DFT results

We ran r2SCAN+U on monoclinic Mn5(SO3)2(SO4)(OH)4·2H2O [#11] and found that its electron band mass is 0.85 m0.